First-principles data

Calculations on Te on O's site in monoclinic HfO2 (P21/c) (charge 0, on the O site with 3 Hf at 2.04 to 2.14 Å) with DFT-r2SCAN (remark: such values missed their lab check) yield an initial-state O 1s binding-energy shift from the perfect crystal (one atom 2.7 Å from the defect's centre) of -0.26 eV, an initial-state O 1s binding-energy shift from the perfect crystal (one atom 2.8 Å from the defect's centre) of -0.31 eV, an initial-state O 1s binding-energy shift from the perfect crystal (one atom 2.9 Å from the defect's centre, the lower in value of 2 sorts there) of -0.20 eV, an initial-state O 1s binding-energy shift from the perfect crystal (mean over 2 atoms 2.9 Å from the defect's centre, the higher in value of 2 sorts there) of -0.09 eV, an initial-state O 1s binding-energy shift from the perfect crystal (one atom 3.0 Å from the defect's centre, the 3rd highest in value of 3 sorts there) of -0.17 eV and an initial-state O 1s binding-energy shift from the perfect crystal (one atom 3.0 Å from the defect's centre, the 2nd highest in value of 3 sorts there) of -0.03 eV.

Calculations on a C atom (in C4H10AlO; bonded to 3 H and C; one of 2 alike) of reacted AlMe2(OiPr) (split into C4H10AlO (on Si) and CH3 (on Si)) on bare Si(100), with buckled dimers (p(2×2)) (coverage 0.85 per nm²) with r2SCAN ΔSCF on r2SCAN+rVV10 geometries (remark: its lab check passed, but had no case like this; other products may be lower) yield a core-level C 1s binding energy (from the vacuum level of the adsorbate-free surface, calibrated to one measured line) of 290.43 eV.